InReS3 (space group P-1) | r2SCAN+rVV10 | formation energy -0.67 eV per atom